Calculated properties

At the RPBE//r²SCAN+rVV10 level, the reaction C2H4(g) → C2H4* (addition to dangling bonds; one C atom bonds to each site) at the two atoms of one dimer (bare Ge and bare Ge) on 2×1 reconstruction of the clean Si(001) surface (2.36 nm² cell) (remark: not checked against measurements) shows an E_ads of the unreacted molecule (negative = bound) of -0.16 eV and an energy of the product relative to the separated reactants of -0.62 eV. According to HSE06-D3(BJ)//r²SCAN+rVV10, the reaction H(g) + H* → H2(g) (abstraction by a radical) at a surface P atom on H-passivated In0.5Ga0.5P(001) with a 2×2 reconstruction (one H on each dimer, 1.28 nm² cell) (remark: not checked against measurements; an electron probably moves on adsorption; one random arrangement of the alloy; the surface has already gained unpaired spins) has an E_ads of the unreacted molecule (negative = bound) of -0.58 eV. According to HSE06-D3(BJ)//r²SCAN+rVV10, the etch step (*O)2Si(OH)2 + HCl(g) → (*O)2SiCl(OH) + H2O(g) (HCl replacing OH) on hydroxylated (0001) surface of α-quartz SiO2 with 9.7 geminal silanol groups nm⁻² (1.44 nm² cell) (remark: not checked against measurements) has an adsorption energy E_ads prior to reaction, with negative values for exothermic adsorption of -0.33 eV, an overall reaction energy, separated reactants to separated products of 0.41 eV, a ΔE_rxn (separated reactants → adsorbed products, before desorption) of -0.12 eV and a reaction energy of the product desorption step of 0.53 eV. At the HSE06-D3(BJ)//r²SCAN+rVV10 level, the ligand transfer F* + Al(CH3)3 → CH3* + AlF(CH3)2, which hands CH3 to the added Al atom (originally bonded to 5 F) on α-AlF3(01-12) with one added AlF3 unit (1.92 nm² cell) (remark: not checked against measurements) shows an adsorption energy E_ads prior to reaction, with negative values for exothermic adsorption of -1.84 eV, an overall reaction energy, separated reactants to separated products of -0.33 eV, a ΔE_rxn (separated reactants → adsorbed products, before desorption) of -2.35 eV and a reaction energy of the product desorption step of 2.01 eV. According to HSE06-D3(BJ)//r²SCAN+rVV10 with a ωB97M-V cluster correction, the etch step (*Ge)3GeF + HF(g) → (*Ge)2GeF2 + *GeH (HF breaking the Ge-Ge back bond) on Ge(111):H (1 H per top Ge) (1.25 nm² cell) (remark: not checked against measurements) has an adsorption energy ΔE_ads of the unreacted species (more negative = more strongly bound) of -0.40 eV and an E(product) − E(separated reactants) of 0.34 eV. At the ωB97M-V//r²SCAN+rVV10 level, the etch step HF(g) → F (on 1 Ti) + H (on 1 O) (HF splitting its H-F bond, starting over Ti and O) on hydroxylated anatase TiO2(001) surface with 4.7 terminal OH per square nanometre (1.28 nm² cell) (remark: not checked against measurements) shows an adsorption energy E_ads prior to reaction, with negative values for exothermic adsorption of -0.33 eV and an E(product) − E(separated reactants) of -0.58 eV. At the RPBE//r²SCAN+rVV10 level, the reaction H2O → OH* + H* (dissociative adsorption) on 0.25 ML O(hcp)/Ru(0001) in the (2×2) phase (1.01 nm² cell) (remark: not checked against measurements) shows an E_ads of the unreacted molecule (negative = bound) of -0.34 eV, an energy of the product relative to the separated reactants of 0.43 eV and a reaction energy relative to the separated reactants, product at the best site found of 0.16 eV. At the HSE06-D3(BJ)//r²SCAN+rVV10 level, the reaction Cl(g) + H* → HCl(g) (abstraction by a radical) at a surface Si atom that is rebonded to a step on hydrogen-terminated Si(001)-2×1 surface with SB steps in the rebonded configuration (4.73 nm² cell) (remark: not checked against measurements; an electron probably moves on adsorption; the surface has already gained unpaired spins) shows an E_ads of the unreacted molecule (negative = bound) of -1.84 eV. According to r²SCAN+rVV10, the etch step (*Si)3SiF + MeOH(g) → (*Si)3Si(OCH3) + HF(g) (MeOH replacing F) on Si(111):F (1 F per top Si) (1.15 nm² cell) (remark: not checked against measurements) has an adsorption energy ΔE_ads of the unreacted species (more negative = more strongly bound) of -0.40 eV, an overall reaction energy (isolated reactants to isolated products) of 0.10 eV, a ΔE (separated reactants → adsorbed products) of -0.19 eV and an energy required to desorb the volatile reaction product of 0.29 eV. At the r²SCAN+rVV10 level, the reaction N-H* + CoCp2 → N-Co(C5H5)* + CpH (first ligand exchange) on β-Si3N4(0001) terminated with 6.0 NH2 and 6.0 NH groups per nm² (1.50 nm² cell) (remark: not checked against measurements) shows an E_ads of the unreacted molecule (negative = bound) of -0.54 eV and a ΔE_rxn from the separated reactants to the adsorbed products, prior to desorption of 1.09 eV. At the HSE06-D3(BJ)//r²SCAN+rVV10 level, the reaction O-H* + Hf(NEtMe)4 → O-Hf(NEtMe)3* + HNEtMe (first ligand exchange) on hydroxylated monoclinic HfO2(001) with 7.6×10¹⁴ cm⁻² bridging OH groups (1.06 nm² cell) (remark: not checked against measurements; crowded by its periodic images) shows an E_ads of the unreacted molecule (negative = bound) of -2.51 eV. According to rev-vdW-DF2//r²SCAN+rVV10, the ligand transfer F* + BBr3 → Br* + BFBr2, which hands Br to a top Hf atom (originally bonded to 6 F) on (100) surface of HfF4 (1.52 nm² cell) (remark: not checked against measurements) has an adsorption energy E_ads prior to reaction, with negative values for exothermic adsorption of -0.37 eV, an overall reaction energy, separated reactants to separated products of -0.37 eV, a ΔE_rxn (separated reactants → adsorbed products, before desorption) of -0.36 eV and a reaction energy of the product desorption step of -0.01 eV.